First-principles data

## MgZn5O6 in C222
vdW-DF-cx results
harmonic mean of the directional hole effective masses: 0.573 m_e

## Cd3STe2 in Imm2, (001)-plane biaxial strain: -3%
r²SCAN results
remark: doubtful
harmonic mean of the directional hole effective masses: 0.225 m_e